Computed values

* Ac2Ni2Hg (0 4 1) (Cmmm, No. 65), nonmagnetic calculation: r²SCAN+rVV10 work function Φ 2.9 eV
* Zr2TaNb (Immm), (010) surface: r²SCAN+rVV10 work function Φ 4.0 eV
* ThPa4 (0 0 1) (P4/nmm, No. 129): r²SCAN work function Φ 3.0 eV
* LuNiSi3 (1 3 1) (Cmmm, No. 65), nonmagnetic calculation: r²SCAN work function Φ 4.3 eV
* SrRh2Sb2 (0 0 1) (I4/mmm, No. 139): r²SCAN+rVV10 work function Φ 2.2 eV
* Sr3Al2Sn2 (Immm), (010) surface: PBE work function Φ 2.1 eV
* Ac3Ni4Si4 (I4/mmm), (001) surface, no spin: r²SCAN+rVV10 work function Φ 2.8 eV
* Ba2Rh5B4 (0 1 0) (Fmmm, No. 69): r²SCAN work function Φ 2.1 eV
* Ba2Pd2In (2 0 -1) (C2/c, No. 15): r²SCAN work function Φ 2.7 eV
* La2ThGe2 (1 1 0) (P4/mbm, No. 127): r²SCAN work function Φ 3.0 eV
* LaPd2Ga (1 0 1) (Pnma, No. 62): r²SCAN work function Φ 2.8 eV
* TiSiSe (0 0 1) (I4/mmm, No. 139): r²SCAN+rVV10 work function Φ 5.0 eV
* khatyrkite (copper dialuminide), (1 1 2) surface: r²SCAN work function Φ 4.4 eV
* LaPd2B2C (I4/mmm), (112) surface: r²SCAN work function Φ 3.6 eV
* YbScAu2 (1 1 0) (Fm-3m, No. 225): r²SCAN+rVV10 work function Φ 3.4 eV
* Ba2Pa6OsIr (Fm-3m), (111) surface: r²SCAN work function Φ 3.0 eV
* half-Heusler ThNiSn (1 0 0), nonmagnetic calculation: r²SCAN+rVV10 work function Φ 3.7 eV
* Th7Pt3 (10-10) (P63mc, No. 186): r²SCAN+rVV10 work function Φ 3.0 eV
* AcRh (1 0 0) (Fm-3m, No. 225): r²SCAN+rVV10 work function Φ 3.4 eV
* Hf2MoPd (1 1 0) (Fm-3m, No. 225): r²SCAN+rVV10 work function Φ 4.4 eV
* Au2Al (1 0 0) (Fm-3m, No. 225): r²SCAN+rVV10 work function Φ 4.4 eV
* PtGa (P63/mmc), (21-30) surface: r²SCAN work function Φ 4.5 eV
* AcPtSn (P63/mmc), (0001) surface: r²SCAN+rVV10 work function Φ 2.1 eV
* BaPt2Ag2 (I4/mmm), (101) surface: PBE work function Φ 2.8 eV
* ThPtSi (1 1 0) (I41md, No. 109): r²SCAN+rVV10 work function Φ 3.7 eV
* C49 zirconium disilicide (0 2 1): r²SCAN+rVV10 work function Φ 4.9 eV [lab value: ZrSi2 (Cmcm): work function = 3.95 eV]
* Sr2Pt2In (0 0 1) (Immm, No. 71): PBE work function Φ 2.1 eV
* ytterbium nickel borocarbide (YbNi2B2C) (I4/mmm, No. 139), (1 1 2) surface, nonmagnetic calculation: r²SCAN work function Φ 4.2 eV
* LaRuGe (0 0 1) (P4/nmm, No. 129): r²SCAN+rVV10 work function Φ 2.4 eV
* L12 Hf3Al (1 1 0): PBE work function Φ 3.9 eV
* Zr2ReTc (1 1 1) (Fm-3m, No. 225): r²SCAN+rVV10 work function Φ 3.9 eV
* CsCl-type thorium monotelluride (1 1 0): r²SCAN work function Φ 2.5 eV